First-principles data

With DFT (PBEsol), we obtain for Gd₂SiMoO₈ (#82) ((001)-plane biaxial strain: +1.5%, cell clamped out of plane) a largest single-site spin moment (m_max) of 6.788 μ_B, an E(ε) − E(0) of 5.762 meV/atom and an average in-plane stress (σxx + σyy)/2 (tensile > 0) of 5.424 GPa.